Computed values

Q: What does PET-MAD-S 1.6 (machine-learned potential) give for ZnCd4Se5 (No. 160) (remark: without LO-TO splitting)?
A: The maximum zone-center phonon frequency (no LO-TO splitting) is 223 cm^-1.